First-principles data

HSE06 ΔSCF on r2SCAN geometries predicts that Bi on Ge's site next to In on Ge's site in diamond-cubic Ge (Fd-3m) (at the measured lattice, charge 0, atom: In with 3 Ge at 2.53 to 2.54 Å and 1 Bi at 2.81 Å, part of the defect) (remark: such values missed their lab check, which had only other elements; one k-point can split like atoms by about 0.3 eV) has a ΔEB(In 3d) relative to In_Ge (q = -1) of 0.47 eV.

HSE06 ΔSCF on r2SCAN geometries gives an In atom (neighbours O at 2.03, 2.09, 2.10, 2.20 and 2.27 Å; nearest metal Zn at 3.08 Å; 2.49 Å from the defect) at interstitial H (charge +1; as a hydroxyl; nearest metals In at 2.5 Å, In at 2.5 Å, In at 2.8 Å, In at 3.0 Å and In at 3.3 Å) in amorphous oxide with a metal composition of In:Ga:Zn = 4:1:1 (remark: not checked against measurements; a learned potential made the glass; without the cell's charged background, about 0.2 eV higher per unit of positive charge) an In 3d core-level binding energy shift relative to the In average in the defect-free film of 0.32 eV.

HSE06 ΔSCF on r2SCAN geometries gives an In atom (with a share of the trapped electrons; neighbours O at 2.22, 2.24, 2.25 and 2.31 Å; nearest metal Ga at 2.75 Å; 1.69 Å from the defect) at an O vacancy holding one H (charge -1; as H on metal; the missing O was bonded to 1 In and 2 Ga; nearest metals Ga at 1.6 Å, In at 1.7 Å, Ga at 2.1 Å, Ga at 3.2 Å and Ga at 3.8 Å) in amorphous In-Ga oxide (In:Ga = 1:2) (remark: not checked against measurements; a learned potential made the glass; metals trap two of the electrons, and in HSE06 such forms are almost never as stable as charge +1; without the cell's charged background, about 0.2 eV higher per unit of positive charge) an In 3d core-level binding energy shift relative to the In average in the defect-free film of -0.39 eV.

LAK ΔSCF on r2SCAN geometries gives a metal with a share of the trapped electrons at interstitial H (charge -1; with two electrons trapped on metals) in amorphous In-Zn oxide (In:Zn = 2:1) (remark: not checked against measurements; a learned potential made the glass; without the cell's charged background, about 0.2 eV higher per unit of positive charge; most sites may ionize in a larger cell; some sites aren't minima in HSE06; most sites include a lasting rearrangement of the glass; most sites are probably less stable than at charge +1) an average In 3d binding energy shift for 49 sites occupied by In, with respect to the In average in the defect-free film of -0.39 eV, an In 3d BE shift vs. the defect-free film's In mean (lowest of 49 In sites) of -1.15 eV, a maximum ΔEB(In 3d) over 49 In-occupied sites, referenced to the mean for In in the defect-free film of 0.16 eV, a mean In 3d core-level binding-energy shift over the 10 sites bonded to 3 O (relative to the In mean in the defect-free film) of -0.25 eV, a mean In 3d core-level binding-energy shift over the 32 sites bonded to 4 O (relative to the In mean in the defect-free film) of -0.40 eV and a mean In 3d core-level binding-energy shift over the 7 sites bonded to 5 O (relative to the In mean in the defect-free film) of -0.51 eV.

HSE06 ΔSCF on r2SCAN geometries gives an In atom (neighbours O at 2.14, 2.15, 2.15, 2.32 and 2.55 Å; H at 1.74 Å; nearest metal Ga at 3.24 Å; 1.74 Å from the defect) at interstitial H (charge -1; as H on metal; nearest metals In at 1.7 Å, In at 2.7 Å, In at 2.9 Å, In at 3.3 Å and In at 3.4 Å) in amorphous In-Ga oxide (In:Ga = 2:1) (remark: not checked against measurements; a learned potential made the glass; usually not the lowest form at this charge; includes a lasting rearrangement of the glass; without the cell's charged background, about 0.2 eV higher per unit of positive charge) an In 3d core-level binding energy shift relative to the In average in the defect-free film of -0.25 eV.

LAK ΔSCF on r2SCAN geometries gives an In atom (with a share of the trapped electrons; neighbours O at 2.12, 2.14, 2.21 and 2.33 Å; nearest metal In at 2.91 Å; 1.77 Å from the defect) at an O vacancy (charge 0; the missing O was bonded to 2 In and 1 Ga; nearest metals In at 1.3 Å, In at 1.8 Å, Ga at 2.9 Å, Zn at 3.3 Å and Zn at 3.5 Å) in amorphous oxide with a metal composition of In:Ga:Zn = 1:3:2 (remark: not checked against measurements; a learned potential made the glass) an In 3d core-level binding energy shift relative to the In average in the defect-free film of -0.26 eV.

HSE06 ΔSCF gives an In atom (bonded to 5 O at 2.04 to 2.37 Å; 2.9 Å from the defect's centre; 2.2 Å into the amorphous InGaZnO4 from the interface) at a Ga vacancy with added H (charge 0; 2.8 Å into the amorphous InGaZnO4 from the interface) in a stack of a-SiO2 on a-InGaZnO4 (remark: atoms' shifts narrowly missed their lab check; one small model of the interface; includes a wider rearrangement of the stack) an In 3d CLS vs. mean BE inside defect-free a-InGaZnO4 of 0.52 eV.

HSE06 ΔSCF on r2SCAN geometries predicts that an In atom (neighbours O at 2.07, 2.12, 2.20 and 2.23 Å; H at 1.78 Å; nearest metal Ga at 3.02 Å; 1.78 Å from the defect) at an O vacancy with one H 2.6 Å away (charge -1; as H on metal; the missing O was bonded to 3 In; the metals nearest to the vacant site are In at 1.5 Å, In at 2.0 Å, In at 2.3 Å, Ga at 3.1 Å and Zn at 3.2 Å) in amorphous In-Ga-Zn oxide (In:Ga:Zn = 2:3:1) (remark: not checked against measurements; a learned potential made the glass; metals trap two of the electrons, and in HSE06 such forms are almost never as stable as charge +1; without the cell's charged background, about 0.2 eV higher per unit of positive charge) has an In 3d core-level binding energy shift relative to the In average in the defect-free film of -0.49 eV.

HSE06 ΔSCF on r2SCAN geometries predicts that In on Ga's site next to Zr on Ga's site in beta-Ga2O3 (C2/m) (charge +1, on the Ga site with 6 O at 1.94 to 2.07 Å, atom: In with 6 O at 2.06 to 2.23 Å, part of the defect) (remark: such values missed their lab check, which had only other elements) has a ΔEB(In 3d) relative to In_Ga (q = 0) of 0.42 eV.

r2SCAN ΔSCF predicts that an In atom (neighbours O at 2.16, 2.20, 2.23, 2.27 and 2.29 Å; H at 1.84 Å; nearest metal Ga at 3.13 Å; 1.84 Å from the defect) at interstitial H (charge -1; as H on metal; nearest metals In at 1.8 Å, In at 1.9 Å, Ga at 2.9 Å, Ga at 3.0 Å and Ga at 3.1 Å) in amorphous oxide with a metal composition of In:Ga:Zn = 3:2:1 (remark: not checked against measurements; a learned potential made the glass; usually not the lowest form at this charge; includes a lasting rearrangement of the glass; without the cell's charged background, about 0.2 eV higher per unit of positive charge) has an In 3d core-level binding energy shift relative to the In average in the defect-free film of 0.25 eV.

PBEsol ΔSCF on HSE06 geometries gives an In atom (bonded to 5 O at 2.20 to 2.46 Å and 1 Al at 2.89 Å; 1.8 Å from the defect's centre; 1.0 Å into the amorphous In3GaZn2O8 from the interface) at an O vacancy (charge 0; 0.6 Å into the amorphous In3GaZn2O8 from the interface) in a stack of a-Al2O3 on a-In3GaZn2O8 (remark: atoms' shifts narrowly missed their lab check; one small model of the interface) an In 3d CLS vs. mean BE inside defect-free a-In3GaZn2O8 of -0.16 eV, an initial-state In 3d CLS vs. the mean line of the defect-free a-In3GaZn2O8 interior of 0.17 eV and a ΔBE(In 3d), final-state component, w.r.t. avg. BE inside defect-free a-In3GaZn2O8 of -0.33 eV.

HSE06 ΔSCF on r2SCAN geometries predicts that the metal atom (of those within 4 Å) whose 1s level changes most at interstitial H (charge +1) in amorphous oxide with a metal composition of In:Ga:Zn = 5:1:3 (remark: not checked against measurements; a learned potential made the glass; without the cell's charged background, about 0.2 eV higher per unit of positive charge; some sites aren't minima in HSE06; some sites include a lasting rearrangement of the glass) has an average In 3d binding energy shift for 14 sites occupied by In, with respect to the In average in the defect-free film of 0.24 eV, an In 3d BE shift vs. the defect-free film's In mean (lowest of 14 In sites) of -0.24 eV, a maximum ΔEB(In 3d) over 14 In-occupied sites, referenced to the mean for In in the defect-free film of 0.82 eV, a mean In 3d core-level binding-energy shift over the 9 sites bonded to 5 O (relative to the In mean in the defect-free film) of 0.29 eV, a mean In 3d core-level binding-energy shift over the 5 sites bonded to 6 O (relative to the In mean in the defect-free film) of 0.15 eV and an average Zn 2p binding energy shift for 8 sites occupied by Zn, with respect to the Zn average in the defect-free film of 0.14 eV.

LAK ΔSCF on r2SCAN geometries predicts that an In atom (neighbours O at 2.11, 2.24, 2.24, 2.33 and 2.38 Å; H at 1.76 Å; nearest metal Zn at 3.13 Å; 1.76 Å from the defect) at interstitial H (charge -1; as H on metal; nearest metals In at 1.8 Å, Zn at 2.7 Å, In at 2.9 Å, In at 3.3 Å and Ga at 3.3 Å) in amorphous oxide with a metal composition of In:Ga:Zn = 10:1:1 (remark: not checked against measurements; a learned potential made the glass; the structure isn't a minimum in HSE06; usually not the lowest form at this charge; without the cell's charged background, about 0.2 eV higher per unit of positive charge) has an In 3d core-level binding energy shift relative to the In average in the defect-free film of -0.01 eV.

HSE06 ΔSCF on r2SCAN geometries predicts that the nearest metal to an H on metal at an O vacancy holding two H (charge 0) in amorphous oxide with a metal composition of In:Ga:Zn = 2:1:3 (remark: not checked against measurements; a learned potential made the glass) has an average In 3d binding energy shift for 7 sites occupied by In, with respect to the In average in the defect-free film of 0.00 eV, an In 3d BE shift vs. the defect-free film's In mean (lowest of 7 In sites) of -0.34 eV, a maximum ΔEB(In 3d) over 7 In-occupied sites, referenced to the mean for In in the defect-free film of 0.27 eV, a 1σ scatter in ΔEB(In 3d) over 7 sites where the atom is In of 0.19 eV, an In 3d core-level binding energy shift relative to the In average in the defect-free film, averaged over the 3 sites bonded to 4 O and 1 H of 0.08 eV and an In 3d core-level binding energy shift relative to the In average in the defect-free film, averaged over the 4 sites bonded to 5 O and 1 H of -0.07 eV.

r2SCAN ΔSCF gives a nearest-neighbor Be_Ga–S_As pair in CuAu-I ordered In0.5Ga0.5As (P-4m2) (In and Ga in alternate (001) planes (the real alloy is mostly random), charge 0, atom: In with 3 As at 2.61 to 2.63 Å and 1 S at 2.64 Å, 2.6 Å from the defect) (remark: such values missed their lab check, which had only other elements; one k-point can split like atoms by about 0.3 eV) a ΔBE(In 3d) vs. defect-free bulk of 0.37 eV, an initial-state contribution to the In 3d core-level shift relative to the perfect crystal of 0.30 eV and a final-state contribution to the In 3d core-level shift relative to the perfect crystal of 0.07 eV.

HSE06 ΔSCF on r2SCAN geometries predicts that an In atom (neighbours O at 2.13, 2.15, 2.16, 2.18, 2.25 and 2.26 Å; nearest metal In at 3.20 Å; 2.8 Å from the defect) at interstitial H (charge +1; as a hydroxyl; nearest metals In at 2.6 Å, In at 2.7 Å, In at 2.8 Å, In at 2.9 Å and In at 3.0 Å) in amorphous In-Zn-O with In:Zn = 5:1 (remark: not checked against measurements; a learned potential made the glass; without the cell's charged background, about 0.2 eV higher per unit of positive charge) has an In 3d core-level binding energy shift relative to the In average in the defect-free film of 0.04 eV.

HSE06 ΔSCF predicts that an In atom (bonded to 1 O at 2.07 Å and 2 P at 2.46 to 2.55 Å; 0.0 Å from the defect's centre; 0.9 Å into the InP from the interface) at an In dangling bond (backed by two P and one O) (charge +1; 0.9 Å into the InP from the interface) in a stack of Al2O3 on In-terminated InP(001) (remark: atoms' shifts narrowly missed their lab check; one small model of the interface; includes a wider rearrangement of the stack) has an In 3d CLS vs. the mean BE in the defect-free InP interior of 1.08 eV.

HSE06 ΔSCF on r2SCAN geometries gives an In atom (neighbours O at 2.02, 2.02, 2.13 and 2.17 Å; nearest metal Zn at 3.23 Å; 2.23 Å from the defect) at an O vacancy (charge +2; the missing O was bonded to 2 In and 2 Zn; nearest metals Zn at 2.1 Å, In at 2.2 Å, In at 2.4 Å, Zn at 3.1 Å and In at 3.8 Å) in amorphous oxide with a metal composition of In:Ga:Zn = 3:1:1 (remark: not checked against measurements; a learned potential made the glass; without the cell's charged background, about 0.2 eV higher per unit of positive charge) an In 3d core-level binding energy shift relative to the In average in the defect-free film of 0.89 eV.

HSE06 ΔSCF on r2SCAN geometries predicts that an In atom (neighbours O at 2.08, 2.08, 2.11, 2.12 and 2.25 Å; nearest metal Zn at 3.07 Å; 2.55 Å from the defect) at interstitial H (charge +1; as a hydroxyl; nearest metals In at 2.5 Å, In at 2.6 Å, In at 2.7 Å, Ga at 2.7 Å and Zn at 3.0 Å) in amorphous oxide with a metal composition of In:Ga:Zn = 5:1:6 (remark: not checked against measurements; a learned potential made the glass; without the cell's charged background, about 0.2 eV higher per unit of positive charge) has an In 3d core-level binding energy shift relative to the In average in the defect-free film of 0.36 eV.

LAK ΔSCF on r2SCAN geometries gives an In atom (neighbours O at 2.10, 2.17, 2.17, 2.23 and 2.23 Å; H at 1.92 Å; nearest metal In at 3.15 Å; 1.92 Å from the defect) at an O vacancy holding one H (charge +1; as H on metal; the missing O was bonded to 3 In and 1 Ga; nearest metals In at 2.1 Å, Ga at 2.2 Å, In at 2.2 Å, In at 2.5 Å and In at 3.4 Å) in amorphous In-Ga-O with In:Ga = 3:1 (remark: not checked against measurements; a learned potential made the glass; without the cell's charged background, about 0.2 eV higher per unit of positive charge) an In 3d core-level binding energy shift relative to the In average in the defect-free film of -0.10 eV.

r2SCAN ΔSCF gives the metal atom (of those within 4 Å) whose 1s level changes most at an O vacancy (charge +2) in amorphous oxide with a metal composition of In:Ga:Zn = 2:1:1 (remark: not checked against measurements; a learned potential made the glass; without the cell's charged background, about 0.2 eV higher per unit of positive charge; some sites include a lasting rearrangement of the glass) an average In 3d binding energy shift for 17 sites occupied by In, with respect to the In average in the defect-free film of 0.40 eV, an In 3d BE shift vs. the defect-free film's In mean (lowest of 17 In sites) of -0.77 eV, a maximum ΔEB(In 3d) over 17 In-occupied sites, referenced to the mean for In in the defect-free film of 0.81 eV and a mean In 3d core-level binding-energy shift over the 9 sites bonded to 5 O (relative to the In mean in the defect-free film) of 0.38 eV.

HSE06 ΔSCF on r2SCAN geometries predicts that a nearest-neighbor In_Ga–H_i pair in alpha-GaN (charge +1, atom: In with 4 N at 2.08 to 2.23 Å, part of the defect) (remark: such values missed their lab check, which had only other elements) has a ΔEB(In 3d) relative to In_Ga (q = 0) of 1.05 eV.

r2SCAN ΔSCF gives a metal with a share of the trapped electrons at an O vacancy holding one H (charge -1; with two electrons trapped on metals) in amorphous In-Zn-O with In:Zn = 1:2 (remark: not checked against measurements; a learned potential made the glass; without the cell's charged background, about 0.2 eV higher per unit of positive charge; most sites may ionize in a larger cell; some sites include a lasting rearrangement of the glass; most sites are probably less stable than at charge +1) an average In 3d binding energy shift for 21 sites occupied by In, with respect to the In average in the defect-free film of -0.45 eV, an In 3d BE shift vs. the defect-free film's In mean (lowest of 21 In sites) of -0.78 eV, a maximum ΔEB(In 3d) over 21 In-occupied sites, referenced to the mean for In in the defect-free film of 0.00 eV, a mean In 3d core-level binding-energy shift over the 6 sites bonded to 3 O (relative to the In mean in the defect-free film) of -0.44 eV, a mean In 3d core-level binding-energy shift over the 10 sites bonded to 4 O (relative to the In mean in the defect-free film) of -0.49 eV and an average Zn 2p binding energy shift for 19 sites occupied by Zn, with respect to the Zn average in the defect-free film of 0.01 eV.

LAK ΔSCF on r2SCAN geometries gives an In atom (with a share of the trapped electrons; neighbours O at 2.20, 2.28, 2.29, 2.30 and 2.47 Å; nearest metal Zn at 2.68 Å; 2.16 Å from the defect) at an O vacancy holding one H (charge -1; as H on metal; the missing O was bonded to 1 In and 3 Zn; nearest metals Zn at 1.9 Å, Zn at 2.0 Å, Zn at 2.1 Å, In at 2.2 Å and Zn at 3.1 Å) in amorphous In-Zn-O with In:Zn = 1:3 (remark: not checked against measurements; a learned potential made the glass; it may ionize in a larger cell; metals trap two of the electrons, and in HSE06 such forms are almost never as stable as charge +1; without the cell's charged background, about 0.2 eV higher per unit of positive charge) an In 3d core-level binding energy shift relative to the In average in the defect-free film of -0.66 eV.

PBEsol ΔSCF on r2SCAN geometries gives a nearest-neighbor P_In–Si_In pair in zinc-blende InP (charge +1, atom: In with 4 P at 2.54 to 2.64 Å, 4.1 Å from the defect) (remark: such values missed their lab check, which had only other elements; one k-point can split like atoms by about 0.3 eV) a ΔBE(In 3d) vs. defect-free bulk of 0.41 eV.

HSE06 ΔSCF on r2SCAN geometries gives the metal atom (of those within 4 Å) whose 1s level changes most at interstitial H (charge +1) in amorphous-phase In2O3 (remark: not checked against measurements; a learned potential made the glass; without the cell's charged background, about 0.2 eV higher per unit of positive charge; some sites aren't minima in HSE06; some sites include a lasting rearrangement of the glass) an average In 3d binding energy shift for 29 sites occupied by In, with respect to the In average in the defect-free film of 0.28 eV, an In 3d BE shift vs. the defect-free film's In mean (lowest of 29 In sites) of -0.14 eV, a maximum ΔEB(In 3d) over 29 In-occupied sites, referenced to the mean for In in the defect-free film of 0.93 eV, a mean In 3d core-level binding-energy shift over the 13 sites bonded to 5 O (relative to the In mean in the defect-free film) of 0.31 eV and a mean In 3d core-level binding-energy shift over the 14 sites bonded to 6 O (relative to the In mean in the defect-free film) of 0.20 eV.

r2SCAN ΔSCF predicts that an In atom (with a share of the trapped electrons; neighbours O at 2.25, 2.30, 2.35 and 2.44 Å; nearest metal Zn at 3.21 Å; 2.29 Å from the defect) at an O vacancy (charge 0; the missing O was bonded to 1 In, 1 Ga and 1 Zn; nearest metals In at 2.3 Å, Zn at 2.3 Å, Ga at 2.6 Å, Ga at 2.6 Å and Zn at 3.2 Å) in amorphous oxide with a metal composition of In:Ga:Zn = 1:4:1 (remark: not checked against measurements; a learned potential made the glass; it may ionize in a larger cell; includes a lasting rearrangement of the glass) has an In 3d core-level binding energy shift relative to the In average in the defect-free film of -1.21 eV.

r2SCAN ΔSCF predicts that an In atom (with a share of the trapped electrons; neighbours O at 2.28, 2.29, 2.34 and 2.42 Å; H at 2.30 Å; nearest metal Zn at 2.81 Å; 1.68 Å from the defect) at an O vacancy with one H 2.1 Å away (charge -1; as H on metal; the missing O was bonded to 3 In and 1 Zn; the metals nearest to the vacant site are Zn at 1.7 Å, In at 1.7 Å, In at 2.1 Å, In at 2.6 Å and Zn at 3.6 Å) in amorphous In-Ga-Zn oxide (In:Ga:Zn = 2:1:2) (remark: not checked against measurements; a learned potential made the glass; it may ionize in a larger cell; metals trap two of the electrons, and in HSE06 such forms are almost never as stable as charge +1; without the cell's charged background, about 0.2 eV higher per unit of positive charge) has an In 3d core-level binding energy shift relative to the In average in the defect-free film of -0.17 eV.

r2SCAN ΔSCF gives an In atom (with a share of the trapped electrons; neighbours O at 2.06, 2.11 and 2.24 Å; nearest metal In at 2.79 Å; 4.55 Å from the defect) at interstitial H (charge -1; as a hydroxyl; nearest metals Ga at 2.3 Å, Ga at 2.6 Å, In at 2.6 Å, Ga at 2.7 Å and In at 2.7 Å) in amorphous In-Ga-O with In:Ga = 1:1 (remark: not checked against measurements; a learned potential made the glass; metals trap two of the electrons, and in HSE06 such forms are almost never as stable as charge +1; includes a lasting rearrangement of the glass; without the cell's charged background, about 0.2 eV higher per unit of positive charge) an In 3d core-level binding energy shift relative to the In average in the defect-free film of -0.10 eV.